Calculated properties

* (111)-oriented germanium in which every top surface atom carries one H atom, etch step (*Ge)GeH2F → *GeF + GeH2(g) (GeH2 leaving), supercell cross-section 1.25 nm²: HSE06-D3(BJ)//r²SCAN+rVV10 with a CCSD(T) cluster correction (remark: r2SCAN+rVV10 missed its lab check on barriers; the products lie above the transition state; the saddle covers only part of the step) activation barrier 1.77 eV, overall barrier (largest rise from any state to a later one, desorption included) 2.35 eV
* clean InP(111)A-(2×2) surface, reaction H2O(g) → OH* + H* (dissociative adsorption; OH goes to the In atom and H to the P atom) at two bonded surface atoms (bare In and bare P), periodic surface cell, 1.80 nm²: ωB97M-V//r²SCAN+rVV10 (remark: r2SCAN+rVV10 missed its lab check on barriers) activation barrier (from the adsorbed state) 1.30 eV, transition-state energy (relative to the separated reactants) 0.77 eV, reverse barrier 1.07 eV
* 4H-polytype SiC, (0001) surface with bilayer steps, remaining dangling bonds terminated by H, reaction CH3* + H* → CH2* + H2(g) (elimination from an adsorbed fragment; the group's H leaves with the other site's H) at two neighbouring atoms of a step's edge (C-CH3 and C-H), periodic surface cell, 2.62 nm²: HSE06-D3(BJ)//r²SCAN+rVV10 (remark: not checked against measurements; a lower path may exist; the saddle may be that of another motion) activation barrier 4.35 eV, reverse barrier (from the adsorbed products) 0.33 eV
* β-Si$_{3}$N$_{4}$(0001) slab with 6.0 NH$_{2}$ and 6.0 NH surface sites per nm², reaction Si-N-H* + WF6 → Si-N-WF5* + HF (next cycle's ligand exchange; following N-H* + SiCl4 → N-SiCl3* + HCl and then N-SiCl3* + NH3 → N-SiCl2(NH2)* + HCl and then N-SiCl2(NH2)* + NH3 → N-SiCl(NH2)2* + HCl and then N-SiCl(NH2)2* + NH3 → N-Si(NH2)3* + HCl; the grafted Si is bonded to one NH of the surface), slab area 1.50 nm² per cell: RPBE//r²SCAN+rVV10 (remark: r2SCAN+rVV10 missed its lab check on barriers) activation barrier (from the adsorbed state) 0.57 eV, transition-state energy (relative to the separated reactants) 1.28 eV, reverse barrier (from the adsorbed products) 0.68 eV, overall barrier (largest rise from any state to a later one, desorption included) 1.28 eV
* hydroxylated β-Ga$_{2}$O$_{3}$ substrate, (010) face, OH site density 5.8 nm^-2 (terminal) and 5.8 nm^-2 (bridging), reaction O-H* + GaBr3 → O-GaBr2* + HBr (first ligand exchange), periodic surface cell, 1.37 nm²: r²SCAN+rVV10 (remark: this method missed its lab check on barriers; a lower path may exist; the saddle may be that of another motion) activation barrier (from an intermediate) 0.87 eV, transition-state energy (relative to the separated reactants) -1.01 eV, reverse barrier (from an intermediate) 0.75 eV
* LiF surface with (100) orientation, ligand transfer F* + HCOOH → HCOO* + HF, which hands HCOO to a top Li atom (originally bonded to 5 F), 1.18 nm^2 surface supercell: ωB97M-V//r²SCAN+rVV10 (remark: r2SCAN+rVV10 missed its lab check on barriers; a lower path may exist; no saddle was found; the ligand ends on another atom) activation barrier (from the adsorbed state) 1.16 eV
* α-cristobalite SiO$_{2}$(101) with a single-silanol density of 4.9 nm⁻², reaction B-O-H* + AlMe3 → B-O-AlMe2* + CH4 (next cycle's ligand exchange; following O-H* + BCl3 → O-BCl2* + HCl and then O-BCl2* + H2O → O-BCl(OH)* + HCl and then O-BCl(OH)* + H2O → O-B(OH)2* + HCl; the grafted B is bonded to one O of the surface), slab area 1.63 nm² per cell: RPBE//r²SCAN+rVV10 (remark: r2SCAN+rVV10 missed its lab check on barriers) activation barrier (from the adsorbed state) 0.36 eV, transition-state energy (relative to the separated reactants) 0.18 eV
* otherwise clean GaSb(110), reaction H2(g) + CH3* → H* + CH4(g) (exchange with a surface group; the molecule's H atom bonds to the surface group's C atom, and the rest of the molecule stays on the surface) at a surface Ga atom, a neighbouring Sb bears H, 1.58 nm² cell: HSE06-D3(BJ)//r²SCAN+rVV10 (remark: not checked against measurements) activation barrier (from the adsorbed state) 1.53 eV, transition-state energy (relative to the separated reactants) 1.42 eV, reverse barrier (from the adsorbed products) 1.71 eV, overall barrier (largest rise from any state to a later one, desorption included) 1.53 eV
* amorphous hydrogenated silicon-rich nitride (SiN:H) with 13 atomic percent hydrogen (simulation cell Si$_{52}$N$_{56}$H$_{16}$), reaction Si-H + NH3 → Si-NH2 + H2 of one molecule with one Si-H bond, averaged over 3 representative bonds: r²SCAN+rVV10 (remark: barely checked against measurements; the glass is a bond-switching model; probably about 0.2 eV too low, to judge by coupled cluster on molecules; at some sites a higher saddle may lie on the way; at some sites it includes the molecule's move from another atom, where it may react more easily) activation barrier (from the molecule's lowest state beside the bond) 1.43 eV
* glassy LaAlO$_{3}$, reaction Al-O + NH3 → Al-NH2 + H-O of one molecule with one Al-O bond, for cleavage of an individual 1.78 Å Al–O bond chosen for a low-lying transition state, target Al bearing 4 O, departing O shared by 2 Al and 2 La at 99°, 109° and 136° to that bond: r²SCAN on r²SCAN+rVV10 geometries (remark: barely checked against measurements; a learned potential made the glass; other bonds change too; probably about 0.2 eV too low, to judge by coupled cluster on molecules; the search is unsure in glasses with a metal) activation barrier (from the molecule's lowest state beside the bond) 0.32 eV
* AlAs(110), otherwise clean, reaction CH3* → CH2* + H* (decomposition of an adsorbed fragment; the group's H moves to a surface Al atom that is two bonds from its site, and its C atom bonds to a surface As atom that is bonded to its site) at two bonded surface atoms (Al-CH3 and As-H), slab area 1.36 nm² per cell: r²SCAN+rVV10 (remark: this method missed its lab check on barriers) activation barrier 3.04 eV, reverse barrier 1.78 eV
* dimerized Si$_{0.5}$Ge$_{0.5}$(100)-(2×1) with all dimer atoms singly capped by chlorine, etch step (*Ge)(*Si)GeCl2 + H(g) → (*Ge)GeHCl2 + *Si• (H• breaking the Ge-Si back bond, from the Ge side; once the site has reacted with 1 Cl2), at a site with one Ge that starts bonded to Cl at 2.18, Cl at 2.27, Si at 2.44 and Ge at 2.52 Å, whose 2.44 Å bond breaks, 1.22 nm² cell: r²SCAN+rVV10 (remark: this method missed its lab check on barriers; a lower path may exist; for an etchant aimed at that atom, though a free one may go elsewhere; includes the strain of a crowded layer; one random arrangement of the alloy; semilocal DFT tends to lower or remove radicals' barriers) activation barrier (from the adsorbed state) 0.06 eV, transition-state energy (relative to the separated reactants) 0.00 eV, reverse barrier 1.45 eV, overall barrier (largest rise from any state to a later one) 0.06 eV